Simulation summary

| Compound | Space group | Case | Functional | Remark | Result |
|---|---|---|---|---|---|
| a-SiO2 (4.1 OH/nm²) | - | band of the rock of CH3 bonded to N (mixed with the rock of CH3 bonded to C; the lower in wavenumber of 2 such; 3 modes per cell) at the reacting site before the step O-H* + (O)2Hf(NEtMe)2* → (O)3Hf(NEtMe)* + HNEtMe (earlier: Hf(NEtMe)4 binds at O-H and loses NEtMe as HNEtMe, then the grafted group loses NEtMe as HNEtMe to another O-H), 1.5 nm² cell | rev-vdW-DF2 | such values missed their lab check in r2SCAN+rVV10; one small patch, and a learned potential made the glass | mean harmonic wavenumber weighted by IR intensity 1078 cm⁻¹ |
| H/Si(110) (H-capped everywhere but the reacting site) | - | band of the Si-H stretch of SiH bonded to three Si (2 modes per cell) beside the reacting site before the step SiH2Cl2(g) → SiHCl2* + H* (at two bonded surface atoms (bare Si and bare Si)), 1.3 nm² cell | rev-vdW-DF2 | - | mean harmonic wavenumber weighted by IR intensity 2061 cm⁻¹ |
| β-Si3N4(0001) surface terminated with 6.0 NH2 and 6.0 NH per nm² | - | band of the C-C stretch of CH3 bonded to C (mixed with the skeletal bend at C bonded to three C and Hf; one mode per cell) at the reacting site after the step N-H* + Hf(MeCp)2Me(OMe) → N-Hf(MeCp)2(OMe)* + CH4, 1.5 nm² cell | r2SCAN+rVV10 | such values missed their lab check in r2SCAN+rVV10; the product may have lower forms | ω_harm 641 cm⁻¹; vibrational wavenumber in the harmonic approximation with hydrogen exchanged for deuterium 583 cm⁻¹ |
| rhombohedral lanthanum aluminum oxide | R-3c | substitutional Ca on the La site neighboring a H interstitial defect, charge 0, C1 symmetry, local vibrational mode: the 2nd highest of 3, a bend or wag of H across its bond to O | PBEsol at r2SCAN's lattice | - | harmonic vibrational wavenumber 1096 cm⁻¹ |
| a-InGaZnO4 (6.9 OH/nm²) | - | band of the Hf-O stretch of OH bonded to Ga and Hf (one mode per cell) at the reacting site after the step O-H* + HfCl4 → O-HfCl3* + HCl, 1.2 nm² cell | DFT (PBEsol) | such values missed their lab check in r2SCAN+rVV10; one small patch, and a learned potential made the glass; the product may have lower forms | ω_harm 450 cm⁻¹ |
| hydroxylated (-111) surface of monoclinic HfO2 with 2.3 terminal OH/nm² and 2.3 bridging OH/nm² | - | band of the antisymmetric Hf-O stretch of O bonded to three Hf and Mo (mixed with the Hf-O stretch of O bonded to Hf and Mo; Mo-O stretch of O bonded to three Hf and Mo; one mode per cell) at the reacting site before the step O-MoO2Cl* + H2O → O-MoO2(OH)* + HCl (earlier: MoO2Cl2 binds at O-H and loses Cl as HCl), 1.3 nm² cell | r2SCAN+rVV10 | such values missed their lab check in r2SCAN+rVV10; less sure, as it couples to atoms that were held | ω_harm 539 cm⁻¹ |
| zinc blende gallium(III) phosphide | - | substitutional N on the P site neighboring substitutional O on the P site, charge -1, C1 symmetry, local vibrational mode: the 2nd highest of 5 | DFT (r2SCAN) | the cell may be too small | harmonic vibrational wavenumber 517 cm⁻¹; harmonic frequency calculated in the 64-atom host supercell with one k-point 525 cm⁻¹; harmonic vibrational frequency with ¹⁸O substituted for ¹⁶O at the defect O atom 490 cm⁻¹ |
| α-gallium(III) nitride | - | substitutional P on the N site neighboring a F interstitial defect, charge +1, Cs symmetry, local vibrational mode: the highest of 4, shared by the defect's F and P | RPBE at r2SCAN's lattice | may lie within the host's longitudinal optical band | harmonic vibrational wavenumber 743 cm⁻¹ |
| Ir(111) covered by a quarter monolayer of fcc-hollow O in a (2×2) structure | - | band of the Ru-C stretch of CH bonded to two C and Ru (mixed with the skeletal bend at C bonded to three C and Ru; skeletal bend at CH bonded to two C and Ru; 5 modes per cell) at the reacting site after the step Ru(EtCp)2 → C14H17Ru* + H* (Ru(EtCp)2 dissociates at a C-H bond of an ethyl's CH3), 1.0 nm² cell | DFT (PBEsol) | such values missed their lab check in r2SCAN+rVV10; the product may have lower forms | mean harmonic wavenumber weighted by IR intensity 405 cm⁻¹ |
| Ru(0001) with 0.25 ML of O in hcp hollows, (2×2) | - | band of the W-O stretch of O bonded to Ru and W (one mode per cell) at the reacting site after the step WF6 → WF5* + F*, 1.0 nm² cell | r2SCAN+rVV10 | such values missed their lab check in r2SCAN+rVV10; the product may have lower forms | ω_harm 874 cm⁻¹ |
| Si0.5Ge0.5(100), with OH on each dimer's Si and H on its Ge, on alternate sides of the row | - | band of the antisymmetric C-H stretch of CH3 bonded to Si (6 modes per cell) at the reacting site after the step O-H* + SiMe3(NMe2) → O-SiMe3* + HNMe2, 1.2 nm² cell | rev-vdW-DF2 | one random arrangement of the alloy; the product may have lower forms | mean harmonic wavenumber weighted by IR intensity 3007 cm⁻¹ |